| formula | symmetry | system | theory | remark | result |
|---|---|---|---|---|---|
| bare Mo(110) slab | - | MoO2Cl2 adsorbed on a full inhibitor layer of HCOOH (bound by HCOOH → CHO2* + ½ H2; 7.2 per nm²), supercell area 1.54 nm², p_gas = 10 Pa | transition-state theory on rev-vdW-DF2//r²SCAN+rVV10 | not checked against measurements; the adsorbed precursor is ionized, so this holds only at about one per cell; with estimated vibrations | lg θ_eq for molecular adsorption at 400 °C, with no reactions considered -8.6 |
| fragmentation of surface-bound SiCl₂CH₃ into surface-bound CH₃ and SiCl₂ on the Si-terminated (021) plane of C49-type TiSi₂ (a shortest, b longest) | - | - | r²SCAN+rVV10//rev-vdW-DF2 | the same calculation in rev-vdW-DF2 missed its lab check | forward barrier E_a,fwd, referenced to the adsorbed reactant 1.42 eV |
| amorphous GaZnO_x (Ga/Zn = 1/5) | - | O atom (neighbours Ga at 1.83 Å (which has 3 O), Zn at 1.91 Å (4 O), Zn at 1.95 Å (4 O); 2.39 Å from the defect) at an O vacancy (charge +1; the missing O was bonded to 1 Ga and 3 Zn; nearest metals Ga at 1.7 Å, Zn at 1.8 Å, Zn at 2.8 Å, Zn at 2.8 Å and Zn at 3.1 Å) | r2SCAN | a learned potential made the glass; this form is never the stable one in HSE06 | s-orbital spin population in the atom's PAW sphere 0.006 electrons; atomic p spin population (PAW sphere) 0.052 electrons |
| ZnF₂ (bulk) | P42/mnm | etch reaction ZnF2(s) + pyridine(g) → ZnF2(py)(g) (py = pyridine) | HSE06-D3(BJ)//r²SCAN+rVV10 | only r2SCAN+rVV10 has a lab check's verdict | overall reaction energy per removed atom 1.45 eV |
| aqueous cleavage of the Si-O bond of SiF-O at a corner of the cage Si4O6, whose other corners bear H (a cluster model of SiO2) by HF with H3O⁺ | - | microsolvated by 3 additional H2O, c(preassociated etchant) = 1 mol/L, associative path | r²SCAN-D4/SMD//B3LYP-D4 | this method missed its lab check | free energy of activation ΔG_act (25 °C, max. rise from reactants or any prior minimum) 43.2 kJ/mol; decadic logarithm of the Eyring–Polanyi rate per bond in s⁻¹ at 25 °C with the pre-formed etchant complex at 1 mol dm⁻³ 5.2 |
| bare (111) face of Pt | - | one impact of a neutral 6.8 eV Xe atom, 45° off-normal incidence, aimed along a line 1.40 Å from one top-layer Pt atom and 1.12 Å from another, substrate temperature 0 K, depths relative to the highest substrate atom, negative above it | r²SCAN molecular dynamics | one trajectory, not a mean | projectile depth d(t = 1.3 fs) -4.31 Å; projectile depth d(t = 24 fs) -3.80 Å; projectile depth d(t = 44.4 fs) -3.33 Å; projectile depth d(t = 64.8 fs) -2.87 Å; projectile depth d(t = 85.7 fs) -2.42 Å; projectile depth d(t = 107.9 fs) -2.01 Å |
| CH₃Br/TiSi(210) (Si termination, lattice parameters b < c < a) | - | - | rev-vdW-DF2 | this method missed its lab check | adsorption energy E_ads (negative = bound) -0.80 eV; formation energy referenced to gas-phase CH₄, HBr and H₂ -0.04 eV |
| 180° domain wall on the (112̄0) plane in wurtzite BN | - | armchair polarity-inversion boundary at -2% biaxial strain across the c axis | r²SCAN+rVV10 | - | average length of the bonds formed by B within a ferroelectric domain 1.544 Å; mean bond distance around B atoms at the domain wall 1.535 Å; mean B bond length at the transition state for domain-wall motion 1.531 Å |